tetragonal CuAlSnSe₄ [No. 82]
functional: HSE06
lowest zone-centre optic mode frequency (negative when imaginary): 64.89 cm-1

orthorhombic HfTa₂C₂ [No. 71]
functional: HISS+SOC
volume: 13.5 Å³ per atom

monoclinic AgZnGaS₃ [No. 8]
functional: sX-LDA
computed bandgap energy: 1.60 eV

Sr4Ca2P3At3 [C2/m]
functional: r2SCAN+D3(BJ)
direction-averaged optical dielectric constant: 5.473
long-wavelength index of refraction (isotropic average): 2.339

Hf2TaInC [P4/mmm]
functional: SG4
volume: 17.2 Å³ per atom

orthorhombic ZrTiPbN₂ [No. 63]
functional: r²SCAN
volume: 17.7 Å³ per atom

P2S3 [P21/c]
functional: HSE06+D3(BJ)
computed bandgap energy: 3.21 eV

orthorhombic Nb₃TiC₂N₂ [No. 25], on the lattice of Nb3VC2N2
functional: HSE12+SOC
computed bandgap energy: 0.00 eV